tetragonal GaBP2 [#115], point defect H_{i}^×, pure-element reservoirs, 32-atom supercell | LDA (remark: doubtful: it includes the strain energy of another functional's geometry) | formation enthalpy: 1.0 eV
In4GaAl2N7 [Cm], neutral Ga-on-In antisite (site 3 of 4), 28-atom cell, from the pure elements | r²SCAN+rVV10 | formation enthalpy: -1.0 eV